Calculations on C on Si's site in β-Si3N4 (space group P63/m) (charge +1, spin 1/2, about Cs symmetry, nucleus: N with 3 Si at 1.73 Å, 2.8 Å from the atom with the most spin, mean of 2 alike) with DD-PBE0 on HSE06 geometries yield an isotropic part of the nitrogen-14 hyperfine tensor of 1.26 MHz, a nitrogen-14 anisotropic hyperfine parameter (A∥ − a)/2 of 1.11 MHz, a ¹⁴N quadrupole coupling constant e²qQ/h of -2.32 MHz and an integrated spin magnetization in the atom's Voronoi volume of 0.015 electrons.